DFT results

r2SCAN+D4 gives SbSe$_{2}$Br$_{7}$ in P$\bar{1}$ a magnetic moment per atom of 0.0 μB/atom. r2SCAN+U predicts that Li5Al3V2O10 in C2/m has a mean atomic volume of 8 Å^3/atom.